Within DFT-r2SCAN, Cr<sub>3</sub>Al<sub>2</sub>O<sub>12</sub> (R-3) is found to have a calculated band gap of 2.62 eV.
In3RhO6 (Ia-3) was studied in evGW0, where its calculated band gap equals 1.99 eV.
TaLiTeO<sub>6</sub> (R3) was studied in DFT-r2SCAN, where its calculated band gap equals 3.16 eV.
InN (R3m) was studied in DFT-HSE06, where its calculated band gap equals 0.63 eV. In experiments on InN (wurtzite, P63mc), the band gap is 0.69 eV (0 K).
Within DFT-HSE06, PtFeP<sub>6</sub> (C2/m) is found to have a calculated band gap of 0.06 eV.
Within DFT-HSE06, Zn9C8H12Cl18 (C2) is found to have a calculated band gap of 3.39 eV.
DyYGaAlO6 (P-1) was studied in DFT-HSE06 (remark: 4f levels left out), where its calculated band gap equals 6.88 eV.
Ru<sub>2</sub>BaO<sub>6</sub> (P-31m) was studied in DFT-HSE06, where its calculated band gap equals 2.19 eV.